Computed values

orthorhombic WMoCo [Fddd, no. 70] was studied in DFT (r2SCAN), where its interband ε_2 averaged over 800–2500 nm equals 56.
orthorhombic Y3Bi2Se [Immm, no. 71] was studied in r2SCAN+rVV10, where its 4d-projected local density of states at the Fermi level per eV per yttrium atom equals 0.53, its 6s-projected local density of states at the Fermi level per eV per bismuth atom equals 0.004, its 6p-projected local density of states at the Fermi level per eV per bismuth atom equals 0.099 and its 4p-projected local density of states at the Fermi level per eV per selenium atom equals 0.045.